At the DFT-HSE06 level, a two-dimensional structure of ZrSnS4 in Pmn2_1 (layer number N = 1) shows a calculated lowest direct bandgap of 1.822 eV and a directionally averaged hole effective mass (harmonic mean) of 0.354 m_e. According to rigid-ion Morse (force field), Sc4Si3GeO14 in P1 has a S-wave velocity of the polycrystalline material of 4.684 km s⁻¹ and an elastic-constant Debye temperature TD of 683.0 K. At the optPBE-vdW level, the (100) surface of PtZn3 in I4/mmm (9.5 Å film) (remark: doubtful: it includes the strain energy of another functional's geometry) shows a surface energy σ of 1.13 J/m2. At the SOGGA level, Ti8Ta2C5 in P-1 shows a density of electronic states g(E) within roughly 0.4 eV on either side of the Fermi level of 0.628 states/eV per atom. According to DFT-HSE06, a neutral Se-site vacancy (V_Se) (next to 2 In and 1 Sn) in InSnSe3 in P-1 (30-atom supercell, referenced to the pure elements) (remark: doubtful: it includes the strain energy of another functional's geometry) has a formation energy E_f of 0.92 eV. At the DFT-HSE06 level, a neutral Hg-site vacancy (V_Hg) in ordered Mg0.75Hg0.25S in Cmmm (32-atom supercell, referenced to the pure elements) (remark: doubtful: it includes the strain energy of another functional's geometry) shows a formation energy E_f of 2.55 eV. According to DFT (LDA), a sheet of HfSeTe in P-3m1 (1 layer) has a density of electronic states g(E) within roughly 0.2 eV on either side of the Fermi level of 0.233 states/eV per atom. According to DFT-r2SCAN, cubic CsK2Sb has a lattice constant a of 8.645 Å. Experimentally, CsK2Sb (Fm-3m) has a = 8.61 Å (DO3 type, cubic). At the DFT-PBEsol level, a neutral Mg-site vacancy (V_Mg) (site 2 of 2) in Mg2SnSiN4 in P2_1 (32-site supercell) shows a net spin magnetization integrated over the cell of 2 Bohr magnetons and a highest spin magnetic moment among all atomic sites of 0.340 Bohr magnetons. According to PBEsol+DMFT, the (100) surface of LaRuNiAs2 in P4/nmm (6.4 Å film) has a calculated bandgap of 0.00 eV. At the DFT-PBEsol level, Er-site Lu (Lu_Er) in ErH2O2Cl in P2_1/m (1 in every 4 substituted) shows a lattice constant a of 6.165 Å, a b of 3.535 Å, a unit-cell edge length c of 6.470 Å, a mean distance between the dopant and its 6 nearest neighbours of 2.302 Å and a relative change in volume per atom of -0.446 %. According to EAM (force field), the NiAgCu4Al2 (11-20) surface in R3m (film 10.3 angstroms in thickness) has a surface energy σ of 1.28 J/m2.